Calculated properties

DFT-PBEsol gives substitutional S on the Cl site in PbN₃Cl in P2₁/m (on 1 of 6 sublattice sites) (remark: doubtful) a net spin moment of the cell of 0.499 μB and a largest spin moment on one atom of 0.166 μB. hybrid DFT (HSE06) predicts that Sr₄Sb₂O in I4mm has a theoretical band gap of 1.57 eV. DFT (LDA) gives substitutional Y on the Hf site in Co₂HfSi₂ in I4/mmm (on 1 of 5 sublattice sites) a density of states within about 0.4 eV of the Fermi level of 0.589 states/eV per atom. DFT (r2SCAN) predicts that the (110) surface of Ru₄CoAl₅ in P4/mmm (slab thickness = 6.3 Å) has a surface energy of 2.37 J/m². DFT (r2SCAN) gives a neutral Sb vacancy (site 1 of 3) in Cu₁₁Sb₃ in Pm (28-atom host supercell) a density of states within about 0.4 eV of the Fermi level of 0.272 states/eV per atom. EV93 gives a 2D sheet of LaTlI in P3̄m1 (layer count 2) an electron affinity of 3.20 eV. DFT (r2SCAN) predicts that the (110) surface of B2 ScPt in Pm-3m (13.8 Å film) has a theoretical band gap of 0.00 eV. As measured, bulk ScPt (CsCl type, Pm-3m) has a band gap of 0 eV (a metal, no gap). DFT (r2SCAN) gives LaPd₂Ga₂ in P4/nmm a volume of 19.6 Å³ per atom. HSE12+SOC gives a (100) film of BaCuGe3 (about 9 Å thick (on the ordered crystal's own axes), with Pt for the outermost Cu) a theoretical band gap of 0.00 eV. r2SCAN+rVV10 gives the (112̄0) surface of CoPt₂Ni₄ in R3m (slab thickness = 6.5 Å) a work function of 4.72 eV. DFT (LDA) gives Ba₂MgS₂I₂ in I4/mmm a hole mass (harmonic mean over directions) of 0.842 m_e. DFT-PBEsol gives RhCo₅Ir₃ in Imm2 (remark: doubtful) a mean distance from Ir to its 12 nearest neighbours of 2.561 Å.